Computed values

We ran WC on CoNiCu (No. 156) and found that its density of states within about 0.2 eV of the Fermi level is 1.079 states/eV per atom, its mean Fermi velocity is 2.995 10⁵ m/s, its spin polarisation near the Fermi level is -67.68 % and its largest spin moment on one atom is 1.657 μB.
When As2STeSe (No. 10) is calculated with MVS, the hole mass (harmonic mean over directions) is 0.241 m_e.